Computed values

4H-carborundum (P6₃mc), tantalum on the carbon site, 4H, C(k) site, q = +1, off-center Ta, no phonon-carrier scattering, orientational average; PBEsol (partly with r2SCAN force constants) + T-matrix and Boltzmann transport (remark: the same calculation in r2SCAN missed its lab check on dopants that give free carriers; the defect's scattering is probably a little low; from a small supercell, whose images affect the defect strongly); lattice heat conductivity for 1 × 10¹⁷ defects per cubic centimetre at room temperature: 417 W m⁻¹ K⁻¹; 300 K lattice thermal conductivity at a defect density of 1E18 cm-3: 373 W m⁻¹ K⁻¹; lattice thermal conductivity κl (300 K, 1e19 defects/cm³): 249 W m⁻¹ K⁻¹; lattice contribution to the thermal conductivity at room temperature with 1 × 10²⁰ defects per cm³: 95.2 W m⁻¹ K⁻¹
wurtzite GaN (P63mc), Cl on N's site, charge +2, no free-carrier scattering, 1e20 defects/cm³, averaged over directions; HSE06 (partly with r2SCAN force constants) + T-matrix and Boltzmann transport (remark: the same calculation in r2SCAN missed its lab check on dopants that give free carriers; the defect's scattering is probably a little low); κ_lat at room temperature with boundary scattering (L = 20 nm): 15.4 W m⁻¹ K⁻¹; κ_lat at room temperature with boundary scattering (L = 100 nm): 32.3 W m⁻¹ K⁻¹; κ_lat at room temperature with boundary scattering (L = 1000 nm): 63.2 W m⁻¹ K⁻¹
wurtzite aluminium nitride (P6₃mc), tantalum on the aluminum site, neutral defect with 2 unpaired electrons, concentration 1 × 10²⁰ cm⁻³; PBEsol (partly with r2SCAN force constants) + T-matrix and Boltzmann transport (remark: the same calculation in r2SCAN missed its lab check; leaves out scattering by the defect's spin or reorientation); 300 K lattice thermal conductivity k⊥c: 93.1 W m⁻¹ K⁻¹; phonon thermal conductivity parallel to the c-axis at room temperature: 97.8 W m⁻¹ K⁻¹
diamond (carbon), substitutional iridium, q = +1, defect density 1×10²⁰ cm⁻³, without phonon-carrier scattering; HSE06 (partly with r2SCAN force constants) + T-matrix and Boltzmann transport (remark: the same calculation in r2SCAN missed its lab check on dopants that give free carriers; from a small supercell, whose images affect the defect strongly); κ_lat at room temperature with boundary scattering (L = 20 nm): 65.1 W m⁻¹ K⁻¹; κ_lat at room temperature with boundary scattering (L = 100 nm): 183 W m⁻¹ K⁻¹; κ_lat at room temperature with boundary scattering (L = 1000 nm): 355 W m⁻¹ K⁻¹
sapphire (aluminum(III) oxide), strontium on the aluminum site, charge state -1, off-center Sr, free-carrier scattering neglected, defect concentration 1×10²⁰ cm⁻³, directionally averaged; PBEsol (partly with r2SCAN force constants) + T-matrix and Boltzmann transport (remark: the same calculation in r2SCAN missed its lab check on dopants that give free carriers); κL (300 K, defect mass perturbation only): 30.1 W m⁻¹ K⁻¹
beta-Ga2O3 (C2/m), Er on Ga's site, octahedral Ga site, neutral, 1e20 defects/cm³, averaged over directions; HSE06 (partly with r2SCAN force constants) + T-matrix and Boltzmann transport (remark: the same calculation in r2SCAN missed its lab check); κL (300 K, defect mass perturbation only): 14.3 W m⁻¹ K⁻¹; lattice thermal conductivity at room temperature with defect scattering from force-constant changes only: 14.5 W m⁻¹ K⁻¹
ZB indium monophosphide, bismuth on the indium site, defect conc. 1E20/cm³, charge 0; r2SCAN + T-matrix and Boltzmann transport (remark: this method missed its lab check); κL (300 K, defect mass perturbation only): 28.8 W m⁻¹ K⁻¹; lattice thermal conductivity at room temperature with defect scattering from force-constant changes only: 22.7 W m⁻¹ K⁻¹
zinc blende Ge₀.₅Si₀.₅ (F-43m), palladium on the germanium site, ordered cell, neutral defect density 1e20 cm⁻³; r2SCAN + T-matrix and Boltzmann transport (remark: this method missed its lab check; rough, as its electronic state depends on the k-points; the real, disordered material conducts heat much less well; rough, as an atom is too loosely held to be harmonic); κ_lat at room temperature with boundary scattering (L = 20 nm): 7.06 W m⁻¹ K⁻¹; κ_lat at room temperature with boundary scattering (L = 100 nm): 12.8 W m⁻¹ K⁻¹; κ_lat at room temperature with boundary scattering (L = 1000 nm): 17.5 W m⁻¹ K⁻¹
zinc blende gallium monoarsenide, hydrogen on the arsenic site, charge state 0, off-center H resembling a vacancy-interstitial pair, defect density 1e20 cm⁻³; HSE06 (partly with r2SCAN force constants) + T-matrix and Boltzmann transport (remark: the same calculation in r2SCAN missed its lab check; from a small supercell, whose images affect the defect strongly; rough, as an atom is too loosely held to be harmonic); κ_lat at room temperature with boundary scattering (L = 20 nm): 4.48 W m⁻¹ K⁻¹; κ_lat at room temperature with boundary scattering (L = 100 nm): 6.86 W m⁻¹ K⁻¹; κ_lat at room temperature with boundary scattering (L = 1000 nm): 9.21 W m⁻¹ K⁻¹
m-hafnium(IV) oxide, hydrogen on the oxygen site, O_3c site, off-site H, defect charge -1, scattering by carriers omitted, directional average; HSE06 (partly with r2SCAN force constants) + T-matrix and Boltzmann transport (remark: the same calculation in r2SCAN missed its lab check on dopants that give free carriers; the defect's scattering is probably a little low; the change in the bonds probably reaches beyond the atoms calculated; the host's anharmonic force constants fit less well than usual; rough, as an atom is too loosely held to be harmonic); lattice heat conductivity for 1 × 10¹⁷ defects per cubic centimetre at room temperature: 13.0 W m⁻¹ K⁻¹; 300 K lattice thermal conductivity at a defect density of 1E18 cm-3: 13.0 W m⁻¹ K⁻¹; lattice thermal conductivity κl (300 K, 1e19 defects/cm³): 12.5 W m⁻¹ K⁻¹; lattice contribution to the thermal conductivity at room temperature with 1 × 10²⁰ defects per cm³: 9.79 W m⁻¹ K⁻¹; lattice thermal conductivity at room temperature for a defect concentration of 1 × 10²¹ cm⁻³: 5.12 W m⁻¹ K⁻¹
periclase (magnesium monoxide), cadmium on the magnesium site, neutral charge state; r2SCAN + T-matrix and Boltzmann transport (remark: this method missed its lab check); lattice heat conductivity for 1 × 10¹⁷ defects per cubic centimetre at room temperature: 53.7 W m⁻¹ K⁻¹; 300 K lattice thermal conductivity at a defect density of 1E18 cm-3: 53.5 W m⁻¹ K⁻¹; lattice thermal conductivity κl (300 K, 1e19 defects/cm³): 51.3 W m⁻¹ K⁻¹; lattice contribution to the thermal conductivity at room temperature with 1 × 10²⁰ defects per cm³: 40.8 W m⁻¹ K⁻¹; lattice thermal conductivity at room temperature for a defect concentration of 1 × 10²¹ cm⁻³: 19.2 W m⁻¹ K⁻¹
beta-Si3N4 (P63/m), C on N's site, 2c (on the threefold axis) N site, charge -1, no free-carrier scattering, averaged over directions; PBEsol (partly with r2SCAN force constants) + T-matrix and Boltzmann transport (remark: the same calculation in r2SCAN missed its lab check on dopants that give free carriers; the defect's scattering is probably a little low; the change in the bonds probably reaches beyond the atoms calculated; this method makes the pure crystal's conductivity far too high); lattice heat conductivity for 1 × 10¹⁷ defects per cubic centimetre at room temperature: 163 W m⁻¹ K⁻¹; 300 K lattice thermal conductivity at a defect density of 1E18 cm-3: 163 W m⁻¹ K⁻¹; lattice thermal conductivity κl (300 K, 1e19 defects/cm³): 160 W m⁻¹ K⁻¹; lattice contribution to the thermal conductivity at room temperature with 1 × 10²⁰ defects per cm³: 142 W m⁻¹ K⁻¹; lattice thermal conductivity at room temperature for a defect concentration of 1 × 10²¹ cm⁻³: 86.1 W m⁻¹ K⁻¹
diamond cubic elemental silicon (Fd-3m), substitutional gold, q = -1, defect density 1×10²⁰ cm⁻³, without phonon-carrier scattering; HSE06 (partly with r2SCAN force constants) + T-matrix and Boltzmann transport (remark: the same calculation in r2SCAN missed its lab check on dopants that give free carriers; rough, as its electronic state depends on the k-points; the force constants are rough); κ_lat at room temperature with boundary scattering (L = 20 nm): 11.9 W m⁻¹ K⁻¹; κ_lat at room temperature with boundary scattering (L = 100 nm): 20.0 W m⁻¹ K⁻¹; κ_lat at room temperature with boundary scattering (L = 1000 nm): 26.0 W m⁻¹ K⁻¹